Calculated properties

Calculations on tetragonal Hf4NiP [P4/mcc] with BEEF-vdW yield a volume of 18.0 Å³/atom.